Calculated properties

orthorhombic CoTeO3 (Pnma, No. 62) by PBEsol+DMFT at 600 K, paramagnetic -> maximum instantaneous local moment along a single axis (DMFT) 2.90 μ_B, maximum persistent local moment μ_loc (one Cartesian component, paramagnetic DMFT) 2.9 μ_B, DMFT band gap in the paramagnetic phase 3.7 eV